LiAgGeN2 in P-4m2 by PBEsol -> theoretical bandgap 0.00 eV